| crystal | space group | case | functional | remark | result |
|---|---|---|---|---|---|
| Cu3Ag3Sn2 | Pmm2 | 1 + 1 superlattice | DFT (PBEsol) | - | density of states N(E) averaged over approximately E_F ± 0.4 eV 0.268 states/eV per atom |
| Y₅B | #166 | - | vdW-DF-C09 | - | density of states N(E) averaged over approximately E_F ± 0.4 eV 1.529 states/eV per atom |
| IrSnPb | #123 | 2/2 superlattice | mBEEF | - | density of states N(E) averaged over approximately E_F ± 0.4 eV 0.420 states/eV per atom |
| Ti4Fe2IrRh | P4/mmm | 1 + 1 superlattice | DFT-LDA | - | density of states N(E) averaged over approximately E_F ± 0.4 eV 0.893 states/eV per atom; spin polarisation in the vicinity of the Fermi level 24.60 %; largest atomic spin magnetic moment 0.912 Bohr magnetons |
| AlGaB2N3Sb | R3m | 2 + 2 superlattice | r2SCAN+rVV10 | doubtful: differences from other cells or methods may come from unequal k-meshes, smearings or other settings | density of states N(E) averaged over approximately E_F ± 0.4 eV 0.104 states/eV per atom |
| Mo₂RuPtSi₂ | #14 | 2/2 superlattice | r2SCAN meta-GGA | - | density of states N(E) averaged over approximately E_F ± 0.4 eV 0.703 states/eV per atom |
| HfFeIr₂Co₂AlGa | #115 | 1/1 superlattice | r2SCAN meta-GGA | - | density of states N(E) averaged over approximately E_F ± 0.4 eV 0.196 states/eV per atom; spin polarisation in the vicinity of the Fermi level 80.51 %; largest atomic spin magnetic moment 3.214 Bohr magnetons |
| Ni₂Sn₃ | #164 | - | LAK | - | density of states N(E) averaged over approximately E_F ± 0.4 eV 0.508 states/eV per atom |
| A15 Nb₃Si | - | - | r2SCAN meta-GGA | - | density of states N(E) averaged over approximately E_F ± 0.4 eV 1.045 states/eV per atom |
| Hf₃Zr₃MnInBi | #174 | 1/1 superlattice | r2SCAN meta-GGA | - | density of states N(E) averaged over approximately E_F ± 0.4 eV 0.906 states/eV per atom |
| ScCuSi | Pnma | - | vdW-DF-cx | - | density of states N(E) averaged over approximately E_F ± 0.4 eV 0.415 states/eV per atom |
| CoNiSi₂ | #31 | 2/2 superlattice | r2SCAN meta-GGA | - | density of states N(E) averaged over approximately E_F ± 0.4 eV 0.384 states/eV per atom |
| FePd₂Cu | #123 | - | WC | - | density of states N(E) averaged over approximately E_F ± 0.4 eV 0.717 states/eV per atom; spin polarisation in the vicinity of the Fermi level -42.67 %; largest atomic spin magnetic moment 2.899 Bohr magnetons; magneto-crystalline anisotropy energy per atom (positive values indicate an easy axis) 0.024 meV per atom; magnetocrystalline anisotropy energy density (positive for an easy axis) 0.288 MJ/m³; orbital contribution to the magnetic moment of the most magnetic element 0.081 Bohr magnetons |
| YLa₃O | #221 | - | HSE06 hybrid DFT | - | density of states N(E) averaged over approximately E_F ± 0.4 eV 0.768 states/eV per atom |
| FePtAuCu | #119 | - | WC | - | density of states N(E) averaged over approximately E_F ± 0.4 eV 0.789 states/eV per atom; spin polarisation in the vicinity of the Fermi level -69.49 %; largest atomic spin magnetic moment 3.170 Bohr magnetons |
| SrPt₂GeSi | #129 | - | HSE06 hybrid DFT | doubtful: the cells may differ in a second way, such as a distortion that only some of them made, so their differences needn't come from the stated change | density of states N(E) averaged over approximately E_F ± 0.4 eV 0.359 states/eV per atom |
| Cu₃AsSe₄ | #215 | - | optB88-vdW | - | density of states N(E) averaged over approximately E_F ± 0.4 eV 0.476 states/eV per atom |
| ScBi | P63/mmc | - | LAK | - | density of states N(E) averaged over approximately E_F ± 0.4 eV 0.232 states/eV per atom |
| ordered Nb₂Co₂In₀.₅Ga₀.₅ | #26 | 2/2 superlattice | r2SCAN meta-GGA | - | density of states N(E) averaged over approximately E_F ± 0.4 eV 0.617 states/eV per atom |
| Pd2AgAl | P4/mmm | - | r2SCAN+D3(BJ)-ATM | - | density of states N(E) averaged over approximately E_F ± 0.4 eV 0.277 states/eV per atom |
| HfVSe₂S₂ | #164 | 2/2 superlattice | rVV10+SOC | - | density of states N(E) averaged over approximately E_F ± 0.4 eV 0.536 states/eV per atom; largest atomic spin magnetic moment 1.250 Bohr magnetons; maximum magnitude of the site-projected orbital moment 0.023 Bohr magnetons |
| TiNbC | P3m1 | 1 + 1 superlattice | optB88-vdW | - | density of states N(E) averaged over approximately E_F ± 0.4 eV 0.801 states/eV per atom |
| Au₄CuIn | #65 | - | r2SCAN+SOC | - | density of states N(E) averaged over approximately E_F ± 0.4 eV 0.286 states/eV per atom |
| NbS2 | R-3m | - | DFT-LDA | - | density of states N(E) averaged over approximately E_F ± 0.4 eV 0.530 states/eV per atom |